DFT results

r²SCAN run on palmierite-type Ba3Nb2O8 (space group #166), Sr substituting for Ba (Sr_Ba) (4-fold site), substitution level 1/6 finished: a = 6.038 Å, c = 21.14 Å, ⟨dNN⟩ (dopant site, 4-fold coordination) = 2.572 Å, ΔV_atom/V_atom = -1.800 %
r²SCAN run on Pb3SSeTe (space group #156), As substituting for Se (As_Se) (site 2 of 2), substitution level 1/6 finished: a = 4.388 Å, c = 21.54 Å, ⟨dNN⟩ (dopant site, 6-fold coordination) = 2.999 Å, ΔV_atom/V_atom = -0.766 %
r²SCAN run on ordered Cd0.75Zn0.25S0.75Te0.25 (space group #1), Sb substituting for Cd (Sb_Cd) (site 2 of 6), substitution level 1/12 finished: a = 4.169 Å, unit-cell edge length b = 9.391 Å, c = 11.22 Å, ⟨dNN⟩ (dopant site, 4-fold coordination) = 2.870 Å, ΔV_atom/V_atom = 0.881 %
HSE run on KMgSbCl6 (space group #149) finished: a = 6.747 Å, c = 6.942 Å, density = 2.414 g cm⁻³, average nearest-neighbor distance = 2.611 Å, minimum distance between any two atoms = 2.520 Å
r²SCAN run on PdAu (space group #166) finished: a = 2.853 Å, c = 13.82 Å
r²SCAN run on NaLi2AsO4 (space group Pmn21), Pt substituting for Li, 12.5% Pt finished: a = 7.155 Å, unit-cell edge length b = 5.235 Å, c = 5.031 Å, ⟨dNN⟩ (dopant site, 4-fold coordination) = 2.328 Å, ΔV_atom/V_atom = 3.484 %
r²SCAN run on MgZn5S3Te3 (space group #156), I substituting for S (I_S) (next to 4 Zn), substitution level 1/9 finished: a = 4.167 Å, c = 20.19 Å, ⟨dNN⟩ (dopant site, 4-fold coordination) = 2.889 Å, ΔV_atom/V_atom = 3.491 %
r²SCAN run on Ga3B3NAs5 (space group #3), Se substituting for As (Se_As) (site 1 of 3), substitution level 1/10 finished: a = 5.064 Å, unit-cell edge length b = 5.196 Å, c = 7.971 Å, ⟨dNN⟩ (dopant site, 4-fold coordination) = 2.519 Å, ΔV_atom/V_atom = 2.428 %
r²SCAN run on Fe2TlSe2 (space group I4/mmm), Co substituting for Fe, 1 in 10 (remark: doubtful: the cells may differ in a second way, such as a distortion that only some of them made, so their differences needn't come from the stated change) finished: a = 3.836 Å, c = 14.79 Å, ⟨dNN⟩ (dopant site, 8-fold coordination) = 2.665 Å, ΔV_atom/V_atom = 0.495 %
r²SCAN run on ThSe (space group #221) finished: a = 3.664 Å, density = 10.50 g cm⁻³, average nearest-neighbor distance = 3.173 Å, minimum distance between any two atoms = 3.173 Å; vs measured: ThSe (NaCl type, Fm-3m): density = 10.16 g/cm³ (X-ray density, X-ray diffraction)
r²SCAN run on Cd4Zn2S5Te (space group #156), Li substituting for Zn (Li_Zn) (next to 4 S), substitution level 1/6 finished: a = 4.125 Å, c = 20.33 Å, ⟨dNN⟩ (dopant site, 4-fold coordination) = 2.551 Å, ΔV_atom/V_atom = 0.319 %
r²SCAN run on NiCu4Al2 (space group #160), Pd substituting for Cu (Pd_Cu) (site 1 of 4), 25% Pd substitution finished: a = 2.709 Å, c = 42.31 Å, ⟨dNN⟩ (dopant site, 12-fold coordination) = 2.667 Å, ΔV_atom/V_atom = 4.581 %